Simulation summary

Co3Ni5Cu2 (space group P3m1) by SevenNet-l3i5 (machine-learned potential) → elastic constant C44 59.67 GPa, Poisson's ratio (Hill average) 0.350